[HSE06 at r²SCAN's lattice] ferroelectric orthorhombic hafnium dioxide, substitutional Ti on the Hf site next to a H interstitial defect, charge -2, C1 symmetry, local vibrational mode: the 3rd highest of 3: harmonic wavenumber = 1119 cm-1
[r2SCAN meta-GGA] an N vacancy near the interface of Si3N4 on GaN(1-100), 1.6 Å into the GaN from interface 2, at a site bonded to 4 Ga (remark: one site in one model; shallow levels aren't counted): stable charge with the Fermi level at the VBM of GaN = 1 e, stable charge with the Fermi level at the CBM of GaN = 0.00 e
[r²SCAN+rVV10] XeF2 adsorbed on θ-TaN(0001), with a full layer of NH in the places of the next N, coverage 1.12 per nm², reacted: split into Xe (unbound) and 2 × HF (with H from the surface, unbound), 2 Xe-F bonds opened (remark: an idealized termination): shortest bond from adsorbate F to surface H = 0.97 Å, shortest hydrogen bond (F-H···N, from the adsorbate's H to the acceptor) = 1.59 Å
[r²SCAN-D4/SMD//B3LYP-D4] aqueous oxidation of the Si-Si bond of Si(OH)3-SiH2PH2 (a cluster model of phosphorus-doped silicon) by H2O2, 3 further explicit waters, etchant at 1 mol/L, multistep oxidation (remark: this method missed its lab check): Gibbs energy barrier at 25 °C (largest rise from the reactants or any minimum reached first) = 62.2 kJ/mol, log10 of the Eyring rate per bond in s⁻¹ (25 °C, 1 mol/L of etchant) = 1.9
[G0W0@ωB97X-D3(BJ)//ωB97X-D3(BJ)] gaseous GeMeEt, name: ethyl(methyl)germanium (remark: not checked against measurements): binding energy of occupied level 8 (counted from the highest, with levels of like energy grouped) = 20.2 eV, binding energy of occupied level 9 (counted from the highest, with levels of like energy grouped) = 22.2 eV, binding energy of occupied level 10 (counted from the highest, with levels of like energy grouped) = 24.0 eV
[transition-state theory on RPBE with PBEsol's prefactor] single Co adatom at a close-packed step of Ta(110) (remark: the same calculation in r2SCAN+rVV10 missed its lab check on barriers; functionals disagree on its spin): rate per path of descending the step by a hop (25 °C) = 6.3e-09 s⁻¹, rate per path of descending the step by a hop (100 °C) = 8.8e-05 s⁻¹, rate per path of descending the step by a hop (250 °C) = 4.7 s⁻¹, rate per path of descending the step by a hop (400 °C) = 1900 s⁻¹
[LAK on r²SCAN geometries] amorphous In-Ga-Zn oxide (In:Ga:Zn = 2:3:1), H atom (of a hydroxyl; nearest O at 0.981 and 1.83 Å; its O has Ga at 1.94 Å (which has 5 O), Zn at 2.04 Å (6 O)) at interstitial H (charge -1; as a hydroxyl; nearest metals Ga at 2.4 Å, Zn at 2.6 Å, In at 2.8 Å, Ga at 3.0 Å and Ga at 3.1 Å) (remark: such values missed their lab check, which had only other elements; a learned potential made the glass; metals trap two of the electrons, and in HSE06 such forms are almost never as stable as charge +1; includes a lasting rearrangement of the glass): quadrupole coupling C_Q of ²H = 0.239 MHz, field-gradient asymmetry η = 0.06
[HSE06 hybrid DFT] an O vacancy near the interface of HfO2/SiO2 on Si(001), 0.8 Å into the amorphous SiO2 from interface 3, the second interface of SiO2 with HfO2, at a site bonded to 2 Hf + 1 Si (remark: one site in one model): net spin moment (charge state +1) = 1 μB, shortest distance across the vacancy, Hf-Hf (charge state +1) = 3.19 Å, largest Hirshfeld spin of one atom, on Hf (charge state +1) = 0.45 μB
[r²SCAN+rVV10] otherwise H-terminated Ge(001)-(2×1), reaction SiH2Cl2(g) → SiHCl2* + H* (dissociative adsorption; SiHCl2 goes to the Sn atom and H to the Ge atom) at the two atoms of one dimer (bare Ge and bare Sn), 2.56 nm² cell: zero-point correction to the adsorption energy before reaction = 0.01 eV
[DFT (PBEsol)] monoclinic P21/c ZrO2 co-doped with Ga (9.38%) and V (9.38%) on the cation sublattice, stress-free, one quasi-random Zr26Ga3V3O64 cell (remark: not checked against measurements): mean optical permittivity = 5.54
[HSE06 hybrid DFT] cubic scandium(III) oxide, substitutional Si on the O site (remark: a further charge may be stable): highest stable charge = 6 e, lowest stable charge = -2 e
[ωB97M-V/SMD//B3LYP-D4] first transition state in the aqueous cleavage of the Si-Si bond of Si(OH)-Si at a corner of a ten-atom cage cut from silicon and capped with H, as on a (111) face (a cluster model of silicon) by water (helped by H3PO4), 3 further explicit waters, etchant at 1 mol/L, associative path; at this point: Si-O forms and H transfer: Si-Si Wiberg bond order (bond to the leaving group) = 0.70, intrinsic atomic orbital charge on the central Si = 0.77 e, intrinsic atomic orbital charge on the leaving Si = -0.02 e, Si-O Wiberg bond order (forming bond) = 0.41
[r²SCAN on HSE06 geometries] gallium(III) nitride, substitutional Fe on the Ga site next to substitutional S on the N site, charge +1, spin 5/2, about C3v symmetry, nucleus: Fe with 3 N at 1.93 Å and 1 S at 2.29 Å, part of the defect and with the most spin: net spin on the atom (in its Voronoi cell) = 3.921 electrons
[LAK on r²SCAN geometries] Sn-substituted GaP (F-43m, 1.56% Sn occupancy on the Ga site, 3.9×10²⁰ cm⁻³), periodic array of neutral dopants, at the undoped r2SCAN lattice, no spin-orbit coupling (remark: the same calculation in HSE06 missed its lab check): calculated change in the band gap on doping (between the host-like band edges) = -0.028 eV
[RPBE] isolated Al adatom on strained Cu(110) (in-plane εxx = εyy = −1.5%) (remark: the same calculation in r2SCAN+rVV10 missed its lab check on metal adatoms): adsorption energy from the free atom (negative if bound) = -3.344 eV
[r²SCAN+rVV10//rev-vdW-DF2] the reaction Ir(C2H4)2(acac)* → Ir(C2H4)(acac)* + C2H4* on Ir(111) precovered with 7.4 O per nm², 1.61 nm² cell, acac: acetylacetonate (remark: the same calculation in rev-vdW-DF2 missed its lab check on clean surfaces' barriers; the clean surface's value is doubtful; it binds differently on the clean surface): energy of the transition state less that on the clean surface, both relative to the gas = 1.57 eV